DFT results

When a native oxygen interstitial in bixbyite indium sesquioxide (charge +1, spin 1/2, about C1 symmetry, nucleus: In with 6 O at 2.12 to 2.24 Å, 4.62 Å from the atom with the most spin) is calculated with r2SCAN on HSE06 geometries (remark: the isotropic part lacks core polarization), the isotropic part of the ¹¹⁵In hyperfine interaction is -9.80 MHz and the anisotropic ¹¹⁵In hyperfine interaction constant b (A∥ = a + 2b) is 0.26 MHz.